Calculated properties

a free-standing (001) film of 6 cation layers cut from monoclinic (P21/c) HfO2, bare; r²SCAN+rVV10 (remark: not checked against measurements); mean nearest-neighbor cation–anion distance in cation layer 1 from the surface (two-face average) 2.054 Å; mean nearest-neighbor cation–anion distance in cation layer 2 from the surface (two-face average) 2.114 Å; mean nearest-neighbor cation–anion distance in cation layer 3 from the surface (two-face average) 2.121 Å
isolated slab with 7 metal-atom layers built from bulk antipolar Pbca ZrO2 in the (011) orientation, indexed on a 10.1 × 5.3 × 5.1 Å cell, bare; r²SCAN+rVV10 (remark: not checked against measurements); mean nearest-neighbor cation–anion distance in cation layer 1 from the surface (two-face average) 2.048 Å; mean nearest-neighbor cation–anion distance in cation layer 2 from the surface (two-face average) 2.141 Å; mean nearest-neighbor cation–anion distance in cation layer 3 from the surface (two-face average) 2.155 Å; mean nearest-neighbor cation–anion distance in cation layer 4 from the surface (two-face average) 2.156 Å